Simulation summary

Within DFT-HSE06, a nearest-neighbor In_Ga–Vac_Ga pair in wurtzite GaN (charge -2, spin 1/2, about Cs symmetry, nucleus: Ga with 4 N at 1.94 to 1.95 Å, 4.4 Å from the atom with the most spin, mean of 2 alike) is found to have a quadrupole coupling eQVzz/h of ⁶⁹Ga of 2.47 MHz, a field-gradient asymmetry η of 0.45, a net spin on the atom (in its Voronoi cell) of 0.001 electrons, a net p spin on the atom (in its PAW sphere) of 0.001 electrons and a net d spin on the atom (in its PAW sphere) of 0.001 electrons.